DFT results

intermetallic Y$_2$ThIr [Pnma], (021) facet; DFT-r2SCAN; WF: 3.28 eV
LiAg3O2 [Ibam]; DFT-HSE06; formation energy: -0.54 eV atom⁻¹
SnTaSe$_2$ (tin tantalum selenide) [P$\bar{6}$m2]; r2SCAN+rVV10; crystal density: 8.17 g cm⁻³; energy above the convex hull of competing phases: 5 meV/atom; cohesive energy: 5.00 eV atom⁻¹; DOS at the Fermi level: 0.30 per eV per atom
NaInS$_2$ (sodium indium sulfide) [R$\bar{3}$m]; HSE06+D3; calculated band gap: 2.88 eV; vs experimental value: band gap 2.3 eV
BaZn12 [I4/mmm], (110) surface; RPBE (remark: relaxed again to a volume 9% larger than its try's); hydrogen adsorption energy calculated with the RPBE functional: 0.10 eV; RPBE E$_{ad}$(OH): -0.40 eV; ΔE_H* − ΔE_OH* from RPBE: 0.50 eV
Ba2La(CO3)3F [P21/m]; DD-r2SCANH with spin-orbit coupling; calculated band gap: 8.64 eV
cobalt diphosphide [P2$_1$/c]; DFT-r2SCAN; net magnetization: 0.00 μ_B/atom
SnTe$_5$ (tin telluride) [P$\bar{3}$m1], (11$\bar{2}$2) facet; r2SCAN+rVV10; WF: 4.68 eV
AgAsSe [Pnma], (100) facet; RPBE (remark: relaxed again to a b axis 7% longer than its try's); RPBE E$_{ad}$(OH): 1.06 eV; RPBE E$_{ad}$(OOH): 4.64 eV; RPBE adsorption energy difference (OH minus OOH): -3.588 eV
YMgAu [P-62m], (10-11) surface; DFT-r2SCAN; surface energy: 1.19 J m-2
Zn2HfO4 [C2/m], interstitial Cu; r2SCAN, against HSE06's band edges; donor level below the CBM: 0.28 eV; deepest defect level measured from the nearest band edge: 1.38 eV; acceptor energy level E$_A$ measured from the top of the valence band: 4.27 eV
MgGeAs2 [I-42d], (110) surface; DFT-r2SCAN; r2SCAN molecular adsorption energy of CH$_4$: -0.13 eV
Hf14ZrNbO32 [P1], (001) surface; DFT-r2SCAN; surface energy: 1.62 J m-2
BiC$_3$Ti$_4$ [P6$_3$/mmc]; DFT-r2SCAN; net magnetization: 0.00 μ_B/atom
InHf$_6$N$_3$ (indium hafnium nitride) [P2$_1$/m]; DFT-r2SCAN; bulk modulus K: 164 GPa
NdU2Ni9 [R-3m]; DFT-r2SCAN; transport spin polarisation P$_t$ (negative for minority spin): 0.00 %; min. plasma freq. over all directions: 1.55 eV; largest principal plasma frequency: 1.84 eV; electron mean free path–resistivity product λρ_0: 27.1 10⁻¹⁶ Ω m²; ρλ figure of merit along the optimum axis: 22.0 10⁻¹⁶ Ω m²; ρ$_{0λ}$ along the worst transport axis: 30.7 10⁻¹⁶ Ω m²